First-principles data

## SnNiAu [I4/mmm, tetragonal]
r2SCAN meta-GGA results
lattice parameter a: 4.064 angstrom
unit cell dimension c: 12.56 angstrom
calculated density: 11.98 g cm⁻³
mean distance to the closest neighbouring atom: 2.680 angstrom
smallest interatomic separation: 2.662 angstrom

## BaSnF4 [P4/nmm], sheet, 2 layers
PBE+D3(BJ) results
CBM depth below vacuum: 2.16 eV